First-principles data

crystal & space group & theory & remark & E$_{mix}$ (ref. Hf$_5$Pd and Hf$_5$Ni, both Cmmm) [meV/atom] \\
\hline
PdNiHf$_{10}$ & C2/m, No. 12 & LDA & doubtful: it includes the strain energy of another functional's geometry & 8.586 \\